{"formula": "Ra2VBr6", "sg": "P21/c", "xc": "r2SCAN+U+rVV10", "sizes of spin moments (with spin-orbit coupling, V) [μB]": 2.57}
{"formula": "La2Pt3Zn", "sg": "Fmmm", "xc": "DFT (r2SCAN)", "mean Bader charge (La) [e]": 1.66, "mean Bader charge (Pt) [e]": -1.14, "mean Bader charge (Zn) [e]": 0.10}